Relaxed structures from a DFT study of Sn at the coincidence interface of Rh(111) with N-terminated TiN(111)

They can include metastable forms and reference structures, such as a clean host or a free molecule. Learned potentials proposed many of the starting structures, and made any amorphous part.

A slab (N52Rh95SnTi39), relaxed in r2SCAN with the first 42 atoms held:
187
Lattice="10.7495 0 0 -5.3747 9.3093 0 0 0 32.72" pbc="T T F"
Ti 4.55 0.288 12.48
Ti 7.422 0.958 12.477
Ti -0.469 1.658 12.48
Ti 2.421 2.4 12.529
Ti 5.373 3.112 12.477
Ti 8.263 3.81 12.477
Ti 0.378 4.551 12.488
Ti 3.299 5.223 12.488
Ti 6.228 5.936 12.48
Ti -1.627 6.724 12.529
Ti 1.257 7.416 12.488
Ti 4.141 8.067 12.529
Ti -3.73 8.833 12.622
N 0.759 2.892 13.415
N 3.698 3.566 13.418
N -1.256 5.034 13.418
N 1.645 5.73 13.367
N 4.545 6.382 13.415
N -0.37 7.916 13.415
N 2.493 8.59 13.418
N 2.907 0.768 13.537
N 5.789 1.435 13.547
N 8.667 2.158 13.547
N 6.601 4.289 13.547
N -3.284 7.118 13.537
N 5.31 9.304 13.537
Rh 4.339 1.011 15.246
Rh 9.76 1.114 15.246
Rh 6.96 5.757 15.246
Rh 1.761 1.071 15.317
Rh 6.95 1.084 15.296
Rh 8.39 3.339 15.296
Rh 0.394 3.373 15.324
Rh 3.078 3.438 15.32
Rh 5.717 3.459 15.296
Rh -1.057 5.635 15.32
Rh 1.645 5.73 15.347
Rh 4.311 5.826 15.324
Rh -2.448 7.959 15.317
Rh 0.228 7.992 15.324
Rh 2.913 8.118 15.32
Rh 5.621 8.16 15.317
N 10.744 -0.001 6.517
N 2.882 0.715 6.518
N 5.776 1.432 6.506
N 8.675 2.148 6.506
N 0.817 2.861 6.507
N 3.711 3.579 6.506
N 6.606 4.301 6.506
N -1.251 5.016 6.506
N 1.645 5.73 6.5
N 4.543 6.447 6.507
N -3.317 7.166 6.517
N -0.426 7.881 6.507
N 2.475 8.595 6.506
Ti 9.091 0.479 7.276
Ti 1.231 1.195 7.285
Ti 4.124 1.907 7.276
Ti 7.019 2.627 7.264
Ti -0.836 3.346 7.268
Ti 2.056 4.058 7.265
Ti 4.949 4.774 7.268
Ti -2.906 5.494 7.276
Ti -0.009 6.209 7.265
Ti 2.886 6.922 7.265
Ti 5.779 7.639 7.285
Ti -2.076 8.356 7.285
Ti 0.82 9.07 7.268
N 4.533 0.24 8.817
N 7.434 0.955 8.804
N -0.42 1.667 8.817
N 2.467 2.384 8.817
N 5.364 3.104 8.804
N 8.26 3.822 8.804
N 0.406 4.534 8.805
N 3.3 5.255 8.805
N 6.195 5.974 8.817
N -1.664 6.691 8.816
N 1.229 7.401 8.805
N 4.132 8.115 8.816
N -3.73 8.833 8.833
Ti 5.792 1.431 9.93
Ti 8.669 2.161 9.93
Ti 0.806 2.869 9.93
Ti 3.71 3.557 9.934
Ti 6.597 4.288 9.93
Ti -1.271 5.028 9.934
Ti 1.644 5.73 9.909
Ti 4.541 6.435 9.93
Ti -0.414 7.887 9.93
Ti 2.494 8.605 9.934
Ti 10.748 0 9.969
Ti 2.88 0.711 9.969
Ti -3.319 7.17 9.968
N -0.843 3.338 11.145
N 2.057 4.056 11.124
N 4.96 4.772 11.145
N -0.011 6.211 11.125
N 2.889 6.924 11.124
N 0.817 9.08 11.145
N 9.082 0.484 11.16
N 1.233 1.186 11.185
N 4.132 1.912 11.16
N 7.019 2.627 11.159
N -2.906 5.485 11.16
N 5.786 7.645 11.185
N -2.084 8.358 11.185
Rh 0.305 0.333 17.485
Rh 3.017 0.277 17.485
Rh 5.674 0.287 17.487
Rh 8.348 0.323 17.487
Rh -1.033 2.63 17.487
Rh 1.68 2.63 17.502
Rh 4.359 2.627 17.487
Rh 7.018 2.625 17.523
Rh -2.401 4.927 17.487
Rh 0.305 4.945 17.506
Rh 2.99 4.961 17.506
Rh 5.665 4.961 17.486
Rh -1.058 7.246 17.502
Rh -3.763 7.266 17.485
Rh 1.635 7.279 17.506
Rh 4.309 7.311 17.502
Rh 0.304 1.843 19.676
Rh 2.984 1.844 19.685
Rh 5.67 1.846 19.683
Rh 8.364 1.847 19.683
Rh -1.046 4.177 19.679
Rh 1.642 4.172 19.691
Rh 4.328 4.176 19.679
Rh 7.016 4.18 19.683
Rh -2.392 6.508 19.685
Rh 0.295 6.505 19.691
Rh 2.989 6.506 19.691
Rh 5.675 6.51 19.675
Rh -3.733 8.83 19.688
Rh -1.052 8.829 19.675
Rh 1.642 8.829 19.679
Rh 4.335 8.831 19.686
Rh 1.641 1.07 21.898
Rh 4.341 1.074 21.867
Rh 7.019 1.073 21.888
Rh 9.696 1.081 21.869
Rh 0.296 3.4 21.884
Rh 2.986 3.395 21.887
Rh 5.672 3.397 21.887
Rh 8.358 3.4 21.888
Rh -1.049 5.727 21.887
Rh 1.642 5.726 21.887
Rh 4.329 5.725 21.884
Rh 7.014 5.715 21.868
Rh -2.391 8.055 21.898
Rh 0.3 8.055 21.884
Rh 2.988 8.056 21.888
Rh 5.674 8.055 21.898
Rh 0.307 0.292 24.084
Rh 2.977 0.289 24.083
Rh 5.667 0.298 24.055
Rh 8.368 0.3 24.057
Rh -1.047 2.618 24.056
Rh 1.639 2.616 24.068
Rh 4.328 2.612 24.055
Rh 7.015 2.623 24.071
Rh 2.986 4.946 24.065
Rh -2.399 4.956 24.056
Rh 0.293 4.952 24.065
Rh 5.676 4.952 24.054
Rh -3.735 7.287 24.084
Rh -1.052 7.282 24.068
Rh 1.642 7.28 24.066
Rh 4.334 7.279 24.068
Rh 5.668 1.844 26.214
Rh 8.366 1.844 26.214
Rh 0.282 1.898 26.234
Rh 3.005 1.898 26.235
Rh -1.047 4.172 26.22
Rh 1.642 4.177 26.219
Rh 4.333 4.173 26.219
Rh 7.018 4.18 26.215
Rh -2.355 6.46 26.235
Rh 0.301 6.499 26.219
Rh 2.985 6.501 26.219
Rh 5.639 6.46 26.234
Rh -0.991 8.82 26.234
Rh 1.643 8.832 26.219
Rh 4.277 8.819 26.235
Sn -3.732 8.829 26.56

A slab (N52Rh96SnTi39), relaxed in r2SCAN with the first 42 atoms held:
188
Lattice="10.7495 0 0 -5.3747 9.3093 0 0 0 32.72" pbc="T T F"
Ti 4.55 0.288 12.48
Ti 7.422 0.958 12.477
Ti -0.469 1.658 12.48
Ti 2.421 2.4 12.529
Ti 5.373 3.112 12.477
Ti 8.263 3.81 12.477
Ti 0.378 4.551 12.488
Ti 3.299 5.223 12.488
Ti 6.228 5.936 12.48
Ti -1.627 6.724 12.529
Ti 1.257 7.416 12.488
Ti 4.141 8.067 12.529
Ti -3.73 8.833 12.622
N 0.759 2.892 13.415
N 3.698 3.566 13.418
N -1.256 5.034 13.418
N 1.645 5.73 13.367
N 4.545 6.382 13.415
N -0.37 7.916 13.415
N 2.493 8.59 13.418
N 2.907 0.768 13.537
N 5.789 1.435 13.547
N 8.667 2.158 13.547
N 6.601 4.289 13.547
N -3.284 7.118 13.537
N 5.31 9.304 13.537
Rh 4.339 1.011 15.246
Rh 9.76 1.114 15.246
Rh 6.96 5.757 15.246
Rh 1.761 1.071 15.317
Rh 6.95 1.084 15.296
Rh 8.39 3.339 15.296
Rh 0.394 3.373 15.324
Rh 3.078 3.438 15.32
Rh 5.717 3.459 15.296
Rh -1.057 5.635 15.32
Rh 1.645 5.73 15.347
Rh 4.311 5.826 15.324
Rh -2.448 7.959 15.317
Rh 0.228 7.992 15.324
Rh 2.913 8.118 15.32
Rh 5.621 8.16 15.317
Sn 7.02 2.627 4.887
N 10.731 0.004 6.504
N 2.893 0.724 6.504
N 5.846 1.498 6.458
N 8.584 2.174 6.458
N 0.803 2.866 6.495
N 3.723 3.575 6.489
N 6.629 4.208 6.458
N -1.261 5.008 6.489
N 1.645 5.73 6.494
N 4.546 6.433 6.495
N -3.314 7.152 6.504
N -0.414 7.891 6.495
N 2.472 8.607 6.489
Ti 9.088 0.476 7.279
Ti 1.231 1.197 7.287
Ti 4.123 1.911 7.279
Ti -0.838 3.352 7.273
Ti 2.052 4.058 7.274
Ti 4.946 4.769 7.273
Ti -2.902 5.494 7.279
Ti -0.006 6.213 7.274
Ti 2.889 6.918 7.274
Ti 5.778 7.638 7.287
Ti -2.074 8.355 7.287
Ti 0.827 9.07 7.273
Ti 7.02 2.627 7.638
N 4.543 0.25 8.787
N 7.434 0.952 8.797
N -0.434 1.671 8.787
N 2.469 2.382 8.785
N 5.362 3.105 8.797
N 8.263 3.823 8.797
N 0.407 4.528 8.774
N 3.304 5.259 8.774
N 6.199 5.96 8.787
N -1.666 6.69 8.785
N 1.223 7.403 8.774
N 4.132 8.117 8.785
N -3.73 8.833 8.804
Ti 0.823 2.87 9.927
Ti 3.737 3.554 9.943
Ti -1.286 5.005 9.943
Ti 1.644 5.73 9.912
Ti 4.532 6.448 9.926
Ti -0.421 7.872 9.926
Ti 2.482 8.63 9.943
Ti 2.878 0.71 9.966
Ti 5.769 1.416 9.984
Ti 8.693 2.149 9.984
Ti 6.596 4.316 9.984
Ti -3.318 7.173 9.966
Ti -5.374 9.307 9.966
N 2.045 4.059 11.118
N -0.002 6.219 11.118
N 2.892 6.912 11.118
N 9.087 0.473 11.169
N 1.235 1.187 11.179
N 4.12 1.913 11.169
N 7.019 2.627 11.177
N -0.832 3.343 11.153
N 4.951 4.779 11.153
N -2.898 5.495 11.169
N 5.784 7.647 11.178
N -2.085 8.356 11.179
N 0.815 9.069 11.153
Rh 0.305 0.336 17.485
Rh 3.02 0.281 17.485
Rh 5.676 0.287 17.487
Rh 8.35 0.324 17.488
Rh -1.029 2.633 17.488
Rh 1.683 2.633 17.504
Rh 4.361 2.63 17.488
Rh 7.021 2.627 17.511
Rh -2.397 4.93 17.488
Rh 0.309 4.948 17.508
Rh 2.993 4.964 17.508
Rh 5.666 4.964 17.487
Rh -1.055 7.248 17.503
Rh -3.76 7.266 17.484
Rh 1.637 7.281 17.508
Rh 4.311 7.312 17.503
Rh 0.304 1.847 19.678
Rh 2.992 1.848 19.688
Rh 5.677 1.851 19.679
Rh 8.365 1.852 19.679
Rh -1.044 4.179 19.683
Rh 1.647 4.176 19.694
Rh 4.336 4.178 19.683
Rh 7.021 4.18 19.679
Rh -2.389 6.508 19.688
Rh 0.299 6.509 19.694
Rh 2.993 6.51 19.694
Rh 5.681 6.51 19.678
Rh -3.728 8.834 19.68
Rh -1.046 8.836 19.678
Rh 1.647 8.837 19.683
Rh 4.337 8.837 19.688
Rh 1.648 1.078 21.891
Rh 4.338 1.075 21.888
Rh 7.025 1.078 21.892
Rh 9.711 1.081 21.889
Rh 0.303 3.408 21.887
Rh 2.993 3.403 21.89
Rh 5.68 3.402 21.891
Rh 8.365 3.405 21.892
Rh -1.041 5.732 21.89
Rh 1.648 5.732 21.891
Rh 4.334 5.729 21.887
Rh 7.02 5.731 21.888
Rh -2.382 8.059 21.891
Rh 0.308 8.059 21.887
Rh 2.992 8.061 21.891
Rh 5.678 8.059 21.89
Rh 0.304 0.303 24.069
Rh 2.991 0.3 24.069
Rh 5.679 0.3 24.069
Rh 8.368 0.302 24.07
Rh -1.04 2.631 24.069
Rh 1.646 2.628 24.068
Rh 4.334 2.626 24.069
Rh 7.022 2.629 24.07
Rh -2.387 4.959 24.069
Rh 0.301 4.958 24.073
Rh 2.99 4.954 24.073
Rh 5.676 4.956 24.068
Rh -3.73 7.284 24.069
Rh -1.04 7.285 24.068
Rh 1.649 7.284 24.073
Rh 4.335 7.283 24.068
Rh 0.306 1.854 26.222
Rh 2.995 1.853 26.222
Rh 5.682 1.854 26.223
Rh 8.368 1.854 26.223
Rh -1.038 4.18 26.223
Rh 1.651 4.18 26.222
Rh 4.339 4.18 26.223
Rh 7.025 4.18 26.223
Rh -2.382 6.507 26.221
Rh 0.306 6.508 26.222
Rh 2.995 6.508 26.222
Rh 5.682 6.508 26.222
Rh -3.724 8.835 26.221
Rh -1.036 8.836 26.222
Rh 1.651 8.837 26.223
Rh 4.338 8.837 26.222

A slab (N52Rh95SnTi39), relaxed in r2SCAN with the first 42 atoms held:
187
Lattice="10.7495 0 0 -5.3747 9.3093 0 0 0 32.72" pbc="T T F"
Ti 4.55 0.288 12.48
Ti 7.422 0.958 12.477
Ti -0.469 1.658 12.48
Ti 2.421 2.4 12.529
Ti 5.373 3.112 12.477
Ti 8.263 3.81 12.477
Ti 0.378 4.551 12.488
Ti 3.299 5.223 12.488
Ti 6.228 5.936 12.48
Ti -1.627 6.724 12.529
Ti 1.257 7.416 12.488
Ti 4.141 8.067 12.529
Ti -3.73 8.833 12.622
N 0.759 2.892 13.415
N 3.698 3.566 13.418
N -1.256 5.034 13.418
N 1.645 5.73 13.367
N 4.545 6.382 13.415
N -0.37 7.916 13.415
N 2.493 8.59 13.418
N 2.907 0.768 13.537
N 5.789 1.435 13.547
N 8.667 2.158 13.547
N 6.601 4.289 13.547
N -3.284 7.118 13.537
N 5.31 9.304 13.537
Rh 4.339 1.011 15.246
Rh 9.76 1.114 15.246
Rh 6.96 5.757 15.246
Rh 1.761 1.071 15.317
Rh 6.95 1.084 15.296
Rh 8.39 3.339 15.296
Rh 0.394 3.373 15.324
Rh 3.078 3.438 15.32
Rh 5.717 3.459 15.296
Rh -1.057 5.635 15.32
Rh 1.645 5.73 15.347
Rh 4.311 5.826 15.324
Rh -2.448 7.959 15.317
Rh 0.228 7.992 15.324
Rh 2.913 8.118 15.32
Rh 5.621 8.16 15.317
N 10.744 -0.001 6.518
N 2.882 0.715 6.518
N 5.776 1.432 6.506
N 8.675 2.148 6.506
N 0.817 2.861 6.507
N 3.711 3.578 6.506
N 6.606 4.301 6.506
N -1.251 5.017 6.506
N 1.645 5.73 6.5
N 4.543 6.448 6.507
N -3.317 7.166 6.518
N -0.426 7.881 6.507
N 2.475 8.595 6.507
Ti 9.091 0.479 7.276
Ti 1.231 1.195 7.286
Ti 4.124 1.907 7.276
Ti 7.019 2.627 7.264
Ti -0.836 3.346 7.268
Ti 2.057 4.058 7.265
Ti 4.949 4.774 7.268
Ti -2.906 5.494 7.276
Ti -0.009 6.209 7.265
Ti 2.887 6.922 7.265
Ti 5.779 7.639 7.286
Ti -2.076 8.356 7.286
Ti 0.82 9.07 7.268
N 4.533 0.24 8.817
N 7.434 0.955 8.804
N -0.419 1.667 8.817
N 2.467 2.384 8.817
N 5.364 3.104 8.804
N 8.261 3.822 8.804
N 0.405 4.534 8.805
N 3.3 5.255 8.805
N 6.195 5.974 8.817
N -1.664 6.691 8.817
N 1.228 7.401 8.805
N 4.131 8.115 8.817
N -3.73 8.833 8.833
Ti 5.792 1.432 9.93
Ti 8.668 2.161 9.93
Ti 0.806 2.868 9.93
Ti 3.71 3.557 9.933
Ti 6.598 4.288 9.93
Ti -1.271 5.028 9.933
Ti 1.644 5.73 9.909
Ti 4.542 6.435 9.93
Ti -0.414 7.887 9.93
Ti 2.494 8.605 9.933
Ti 10.748 0 9.969
Ti 2.88 0.711 9.969
Ti -3.319 7.17 9.969
N -0.843 3.339 11.145
N 2.056 4.056 11.124
N 4.96 4.772 11.145
N -0.011 6.211 11.125
N 2.889 6.924 11.124
N 0.817 9.08 11.145
N 9.082 0.483 11.16
N 1.233 1.186 11.186
N 4.132 1.912 11.16
N 7.019 2.627 11.16
N -2.905 5.485 11.16
N 5.786 7.645 11.185
N -2.084 8.359 11.185
Rh 0.307 0.337 17.486
Rh 3.021 0.281 17.486
Rh 5.676 0.289 17.485
Rh 8.352 0.326 17.486
Rh -1.028 2.633 17.485
Rh 1.683 2.631 17.505
Rh 4.363 2.629 17.486
Rh 7.022 2.628 17.517
Rh -2.398 4.931 17.485
Rh 0.308 4.949 17.509
Rh 2.994 4.963 17.508
Rh 5.668 4.965 17.485
Rh -3.76 7.267 17.486
Rh -1.056 7.251 17.505
Rh 1.639 7.283 17.508
Rh 4.314 7.314 17.505
Rh 0.306 1.848 19.68
Rh 2.993 1.849 19.69
Rh 5.678 1.852 19.683
Rh 8.367 1.854 19.682
Rh -1.035 4.184 19.671
Rh 1.648 4.177 19.694
Rh 4.331 4.184 19.671
Rh 7.022 4.181 19.682
Rh -2.388 6.509 19.69
Rh 0.3 6.51 19.694
Rh 2.994 6.511 19.694
Rh 5.682 6.512 19.68
Rh -3.727 8.835 19.683
Rh -1.045 8.837 19.68
Rh 1.648 8.83 19.671
Rh 4.338 8.839 19.69
Rh 1.65 1.08 21.897
Rh 4.344 1.079 21.895
Rh 7.027 1.054 21.872
Rh 9.708 1.085 21.895
Rh 0.308 3.41 21.888
Rh 2.991 3.406 21.892
Rh 5.659 3.416 21.873
Rh 8.388 3.419 21.872
Rh -1.036 5.736 21.891
Rh 1.65 5.733 21.892
Rh 4.332 5.733 21.888
Rh 7.021 5.727 21.895
Rh -2.38 8.059 21.897
Rh 0.31 8.056 21.888
Rh 2.996 8.059 21.892
Rh 5.679 8.06 21.896
Rh 0.31 0.302 24.079
Rh 2.989 0.3 24.079
Rh 5.661 0.27 24.085
Rh 8.39 0.274 24.089
Rh -1.001 2.632 24.086
Rh 1.648 2.63 24.075
Rh 4.299 2.625 24.087
Sn 7.024 2.631 24.123
Rh -2.367 4.994 24.087
Rh 0.308 4.962 24.078
Rh 2.989 4.958 24.077
Rh 5.662 4.991 24.086
Rh -3.728 7.291 24.079
Rh -1.038 7.286 24.074
Rh 1.651 7.281 24.078
Rh 4.337 7.285 24.075
Rh 0.317 1.855 26.24
Rh 2.989 1.855 26.242
Rh -1.039 4.181 26.238
Rh 1.653 4.183 26.227
Rh 4.344 4.179 26.239
Rh -2.376 6.517 26.241
Rh 0.309 6.51 26.228
Rh 2.995 6.508 26.228
Rh 5.678 6.517 26.241
Rh -3.722 8.838 26.236
Rh -1.038 8.83 26.24
Rh 1.652 8.842 26.239
Rh 4.344 8.83 26.242
Rh 5.655 1.839 26.291
Rh 8.399 1.839 26.291
Rh 7.027 4.215 26.291
